First-principles data

Formula	Space group	Case	Theory	Remark	Result
gaseous Cr(C2Me2)(CO)4	-	name: (2-butyne)tetracarbonylchromium	binary-encounter-Bethe (BEB) theory on Hartree-Fock orbitals with an ωB97M-V threshold	not checked against measurements	total EI cross section (50 eV) 19.8 Å²; total EI cross section (70 eV) 22.0 Å²; total EI cross section (100 eV) 22.4 Å²; total EI cross section (200 eV) 19.0 Å²; total EI cross section (500 eV) 11.8 Å²; total EI cross section (1000 eV) 7.30 Å²
distorted form of the adsorbate-free c-TaN(100) surface	-	F atom (bonded to Ta of the surface) of reacted CF3 (split into CF2 (on Ta) and F (on Ta)), coverage 0.65 × 10¹⁴ cm⁻²	r²SCAN on r²SCAN+rVV10 geometries	the thin slab distorts; the surface is metastable, as it has a lower form; other products may be lower	Bader charge on F in the ground state -0.69 e; final-state Bader charge of F, including the core-hole charge 0.00 e; Bader electrons gained by the adsorbate upon core-hole creation (overestimates the charge transfer) 0.33
phosphorus vacancy in the vicinity of the interface between a pseudomorphic In0.5Ga0.5As layer and InP(001)	-	depth 2.3 Å in InP from interface 1, 4 In nearest neighbours	HSE06	one site in one model; one charge is only metastable; this method missed its lab check	defect transition level (+1/0) above EV of In0.5Ga0.5As 0.67 eV; E_CBM(In0.5Ga0.5As) − ε(+1/0) -0.15 eV; defect transition level (+1/0) above EV of InP 1.13 eV; E_CBM(InP) − ε(+1/0) 0.19 eV; defect transition level (+1/-1) above EV of In0.5Ga0.5As 0.59 eV; E_CBM(In0.5Ga0.5As) − ε(+1/-1) -0.07 eV
hydroxylated (101) surface of α-cristobalite SiO2, 4.9 OH nm⁻², all single silanols	-	reaction O-ZnMe* + H → O-Zn* + CH4 (ligand's removal by a hydrogen atom; following O-H* + ZnMe2 → O-ZnMe* + CH4; the grafted Zn is bonded to one O of the surface), surface cell area 1.63 nm²	ωB97M-V//r²SCAN+rVV10 with a CCSD(T) cluster correction	not checked against measurements	surface reaction barrier from the adsorbed reactant, E_act 0.69 eV; TS energy vs. separated reactants 0.69 eV; activation energy of the reverse reaction starting from the adsorbed products 2.22 eV; overall energy barrier including desorption (largest rise from any state to a later one) 0.69 eV
interstitial O at the Σ5 (210)[001] symmetric tilt grain boundary in rock-salt TiN	-	0.80 nm² per solute atom	r2SCAN	not checked against measurements	Rice-Wang embrittlement energy per solute atom, signed negative for embrittlers and positive for cohesion enhancers, solute at its lowest-energy site on either fracture surface -1.09 eV; change in work of separation per area, solute in the most favourable surface site on either side of the fracture -0.22 J m-2; surface segregation energy from an interstitial site in bulk TiN, solute at its most stable site on either fracture surface (negative if bound) -6.52 eV
Ni3Si	Pm-3m	iodine trapped by the silicon vacancy	PBEsol on rescaled r²SCAN geometries	not checked against measurements; the lowest interstitial has a host atom off its site, which may take a high barrier to reach; the whole cell distorts with the interstitial, so it may depend much on the cell's size; the small cell strains the interstitial, raising its energy	common logarithm of the vacancy content per matrix atom that puts half of the I in I–vacancy complexes at 100 °C -96.8; common logarithm of the vacancy content per matrix atom that puts half of the I in I–vacancy complexes at 400 °C -53.0; common logarithm of the vacancy content per matrix atom that puts half of the I in I–vacancy complexes at 800 °C -32.7
(0001)-oriented α-Al2O3 with a hydroxylated surface (15.3 bridging OH sites/nm²)	-	band of the Mo-F stretch of F bonded to Mo (mixed with the Al-O stretch of OH bonded to two Al; one mode per cell) at the reacting site before the step O-H* + (O)2MoF4* → (O)3MoF3* + HF (earlier: MoF6 binds at O-H and loses F as HF, then the grafted group loses F as HF to another O-H), 1.4 nm² supercell	r²SCAN+rVV10	such values missed their lab check in r2SCAN+rVV10; less sure, as it couples to atoms that were held	band position (harmonic approximation) 581 cm⁻¹
C diffusion along the coincidence interface of Ru(0001) with Si-terminated 3C-SiC(111)	-	4:3 coincidence cell, rotation angle 30°, SiC strained by 1.4% and 1.4%	PBEsol	the same calculation in r2SCAN missed its lab check; an idealized interface	total activation energy for diffusion along [2-1-10] 1.46 eV; total activation energy for diffusion along [01-10] 1.46 eV; activation energy in the easiest direction minus the bulk value -0.12 eV; effective boundary activation energy with segregation, Qgb + E_seg, minus the bulk activation energy (lowest-Q direction) -0.73 eV
wurtzite GaN	P63mc	Sc on Ga's site next to a vacancy of Ga, charge -1, spin 1, about Cs symmetry, nucleus: N with 2 Ga at 1.85 Å and 1 Sc at 1.97 Å, 3.4 Å from the atom with the most spin	HSE06	-	isotropic part of the nitrogen-14 hyperfine tensor 4.07 MHz; ¹⁴N anisotropic hyperfine constant b (A∥ = a + 2b) 1.81 MHz; ¹⁴N quadrupole coupling constant e²qQ/h 1.81 MHz; EFG asymmetry parameter η 0.80; spin density integrated over the atom's Voronoi cell 0.075 electrons; s-projected spin magnetization within the atom's PAW sphere 0.004 electrons
excess Sn atom in non-crystalline W64B20N16	-	largest-void insertion with ionic relaxation, mean of the per-site values	RPBE on r²SCAN geometries	the same calculation in r2SCAN missed its lab check; a learned potential made the glass; an estimate, as the glass settled further at some sites; a lower path may be missing; other atoms move most in some hops; single hops understate the barrier to diffusion	dissolution energy at the saddle point of the lowest-barrier hop, relative to bulk Sn 5.04 eV
a-HfO2 surface at a coverage of 6.7 OH/nm²	-	band of the bend of OH bonded to two Hf (mixed with the symmetric Hf-O stretch of OH bonded to two Hf; the 6th highest in wavenumber of 6 such; 2 modes per cell), 1.2 nm² supercell	r²SCAN+rVV10	one small patch, and a learned potential made the glass; less sure, as it couples to atoms that were held	assigned motion's contribution to the vibrational band 45 %
surface obtained by adding 2.2 Br atoms per nm² to bare Al(110)	-	recoil ejection of Br from the surface, T = 0 K, cell area A = 0.90 nm², outward recoil ⊥ surface, outermost Br bound to 1 surface Al	PBEsol on r²SCAN geometries	the same calculation in r2SCAN missed its lab check on differences between elements' cohesive energies	unrelaxed binding energy of Br (cost of removal as a neutral atom, all atoms fixed) 3.41 eV
an Al vacancy near the interface of SiO2 on the polar faces of Al0.25Ga0.75N	-	0.6 Å into the Al0.25Ga0.75N from interface 1, the metal face, (0001), of Al0.25Ga0.75N against SiO2, at a site bonded to 3 N + 1 O, Fermi level at the VBM of Al0.25Ga0.75N, against fcc Al	HISS	one site in one model; the defect moves or rebonds away from this site; includes a wider rearrangement of the stack; not converged with the cell's size; a hybrid's energy for a metal is a doubtful reference; not checked against measurements	formation energy, charge state +3 2.20 eV
outer-site Cl_S defect in freestanding single-layer TiS3	-	-	r²SCAN+rVV10	not checked against measurements	E_f(q=0), references Cl2 gas and α-S 0.18 eV
chlorine transfer from adsorbed SiCl2OCH3 to the Si-terminated HfSi(210) surface (b < c < a setting) to form adsorbed SiClOCH3	-	-	rev-vdW-DF2	this method missed its lab check	forward barrier Ea,fwd, referenced to the adsorbed reactant 0.05 eV
reaction IrCp(CO)2* → Ir(CO)2* + (Cp)* on Ir(111) precovered with 1.2 (Cp) per nm²	-	1.61 nm² surface supercell	rev-vdW-DF2	-	d(Ir–C) at the transition state for the bond being cleaved 2.60 Å; magnitude of the imaginary frequency at the transition state in the rigid-slab approximation 136 cm⁻¹; net atomic Bader charges summed over the adsorbate in the transition state -0.46 e; change in forward activation energy on including zero-point energy -0.07 eV
zinc-blende GaSb	-	Cu interstitial, ground-state configuration along the migration path	r2SCAN	a rival form or path lies close; not checked against measurements	charge-state +1 relaxation volume, Fermi level pinned to the valence band edge 11.9 Å³; ΔV_rel (q = +1, EF = EC) 34.6 Å³
amorphous In-Ga-Zn oxide (In:Ga:Zn = 1:4:1)	-	O atom (bonded to 2 In and 2 Ga at 1.88 to 2.58 Å), defect-free, quenched sample 7	r2SCAN	such values missed their lab check; a learned potential made the glass	¹⁷O quadrupole coupling constant (C_Q) 4.57 MHz; EFG asymmetry parameter η 0.73
the aqueous cleavage of the Ti-N bond of TiF3-NH2 (a cluster model of the oxidised surface of a nitride of Ti) by acid hydrolysis with H3O⁺	-	3 further explicit waters, etchant at 1 mol/L, hydrolysis	DLPNO-CCSD(T)/CBS//B3LYP-D4 plus ωB97M-V/SMD solvation	this method missed its lab check; the metal has fewer neighbors than in many solids, so may react far more easily than its film; the metal may hold too few waters; ωB97M-V's barriers on metals are below measured ones	free energy of activation ΔG_act (25 °C, max. rise from reactants or any prior minimum) 64.0 kJ mol⁻¹; per-bond log10 TST rate (rate in s⁻¹) for 1 M etchant at T = 25 °C 1.6
O on N's site with added H near the interface of Al2O3 on GaN(0001)	-	6.2 Å into the GaN from interface 2, the N face, (000-1), of GaN against Al2O3	r2SCAN	one site in one model; the passivant doesn't stay bonded at the defect; not checked against measurements	H binding energy, EF at the valence band top of GaN, reference interstitial H 5.1 Å into GaN, positive when bound -0.32 eV; binding energy (positive if bound) relative to interstitial H 5.1 Å into the GaN, Fermi level at mid-gap of GaN -0.32 eV; Eb (positive = bound) vs. H_i at 5.1 Å depth in GaN, EF = E_CBM of GaN 0.89 eV
Ge	Fd-3m	Se dopant on the Ge lattice site at the Shockley partial with 30° between its line and Burgers vector, Burgers vector 1/6⟨112⟩, line along ⟨110⟩, glide plane (111), core structure: glide set, with its core atoms paired along the line, one defect per 16.1 Å of line	HSE06 on r²SCAN geometries	the same calculation in r2SCAN missed its lab check in Si; an electronic state is unsure	binding energy to the dislocation (positive = attractive) for a mid-gap Fermi level, charge state 0 at the core and +1 in the bulk 0.98 eV; segregation energy to the dislocation for charge state 0, sign chosen so that positive means attraction 1.23 eV
diamond cubic Si	Fd-3m	Au on Si's site next to Sn on Si's site, charge +1, spin 1, about C3v symmetry, nucleus: Si with 4 Si at 2.35 to 2.36 Å, 7.72 Å from the atom with the most spin, mean of 6 alike	PBEsol on HSE06 geometries	the ground state is unsure	spin density integrated over the atom's Voronoi cell 0.015 electrons
TiAlN2	I4_1/amd	Nb-for-Ti substitution, alloy with ordered site occupancies	r2SCAN	-	Nb Bader charge 1.88 e; local magnetic moment on Nb 0 μ_B; trace of the relaxation volume tensor 3.2 Å³; closest Nb-N contact 2.12 Å
amorphous In-Ga-Zn-O (In:Ga:Zn = 4:2:3)	-	H atom (neighbours In at 2.08 Å (which has 4 O), In at 2.13 Å (5 O), In at 2.15 Å (5 O); nearest O at 2.58 and 2.73 Å) at an O vacancy holding one H (charge 0; as H on metal; the missing O was bonded to 3 In; nearest metals In at 2.0 Å, In at 2.0 Å, In at 2.3 Å, Zn at 2.8 Å and Zn at 3.0 Å)	LAK on r²SCAN geometries	a learned potential made the glass; it may ionize in a larger cell; this form is never the stable one in HSE06	s-projected atomic spin population (PAW sphere) 0.033 electrons
P6₃mc phase of ZnO with 1.39% of its zinc atoms replaced by boron (5.9×10²⁰ cm⁻³)	-	neutral dopants in a periodic supercell, undoped r2SCAN lattice parameters, without SOC	TASK on r²SCAN geometries	the same calculation in HSE06 missed its lab check	optical bandgap increase with EF raised rigidly in the undoped host bands to give the same electron count 0.882 eV; optical effective mass of the undoped host in the rigid-band approximation at the same electron concentration 0.398 m_e; bare plasma energy for the same number of electrons in the rigid bands of the undoped host 1.43 eV
loss of one H atom from adsorbed CH3OH to the Ru(0001) surface, leaving CH3O* and H*, at a PF3 precoverage of 2.9 per nm²	-	1.02 nm² surface supercell	rev-vdW-DF2	this method missed its lab check on clean surfaces' barriers	forward barrier Ea,fwd, referenced to the adsorbed reactant 0.91 eV; transition-state energy relative to the separately adsorbed products 1.45 eV; ΔΔE_TS (covered − clean, each vs. gas phase) 0.01 eV
amorphous In-Ga-Zn-O (In:Ga:Zn = 2:1:2)	-	In atom (bonded to 5 O; 4.00 Å from the defect) at an O vacancy holding one H (charge +1; as H on metal; the missing O was bonded to 1 In, 1 Ga and 1 Zn; nearest metals Ga at 1.7 Å, In at 2.3 Å, Zn at 2.4 Å, In at 3.3 Å and Zn at 3.3 Å)	HSE06 on r²SCAN geometries	such values missed their lab check, which had only other elements; a learned potential made the glass	C_Q(¹¹⁵In) 189 MHz
VN	Fm-3m	brittle cleavage parallel to the (110) crystallographic plane, cleavage across an interplanar gap of 1.45 Å, exposing V and N atoms on each side	RPBE on rescaled r²SCAN geometries	not checked against measurements; a lower magnetic state may have been missed; may be of another magnetic state; in r2SCAN the structure is unstable, or nearly so, even before it's strained; may depend on the slab's thickness	relaxed work of separation W_sep in the 1×1 surface cell (both surfaces combined) 3.14 J m-2
polar orthorhombic (Pca21) ZrO2 with La on 6.25% of the cation sites and compensating vacancies on 1.56% of the O sites	-	(111) film at -3% biaxial strain, one quasi-random Zr30La2O63 cell, uniform polarization reversal with oxygen crossing the cation planes, through Pbcm	r²SCAN+rVV10	this method missed its lab check; real films switch at far lower fields	forward intrinsic coercive field (maximum-slope estimate from the switching path) 11.6 MV/cm; ideal coercive field from the steepest point of the switching energy profile, backward 11.6 MV/cm
ligand exchange between Nb(CH3)3Cl2 and SiH3N(CH3)2 to give Nb(N(CH3)2)(CH3)2Cl2 and SiH3CH3 in the gas phase	-	-	ωB97X-D3(BJ)	-	Nb-N bond length in the first product (bond formed by the reaction) 1.90 Å; MBO of the newly formed Nb–N bond in product 1 1.18; Hirshfeld charge q(Nb) in the first product 0.76 e; d(Si–C) of the new bond in the second product 1.87 Å; Mayer bond order of the new Si-C bond in the second product 1.10; net charge on Si in the second product from Hirshfeld population analysis 0.31 e
bare tetragonal SrTiO3(001), SrO-ended	-	ordered monolayer of the alcohol C10H5F17O (R-OH → RO* + H*, R = 1H,1H,2H,2H-perfluorodecyl, H* on a surface anion), molecular coverage 2.2 nm⁻², 2 per periodic cell	rev-vdW-DF2	not checked against measurements	energy change per molecule on reaction of the gas with the uncoated surface (negative if energy is released) -2.13 eV; area-normalized reaction energy with respect to the uncoated substrate and the vapor (negative values favorable) -4.7 eV/nm²
splitting of surface-bound CH3CH(CH2)NCHCH into surface-bound CH3CH(CH)NCHCH and one hydrogen adatom on the nickel/silicon-terminated (010) face of NiSi (b the shortest axis, c the longest)	-	-	r²SCAN+rVV10//rev-vdW-DF2	the same calculation in rev-vdW-DF2 missed its lab check	forward barrier Ea,fwd, referenced to the adsorbed reactant 1.37 eV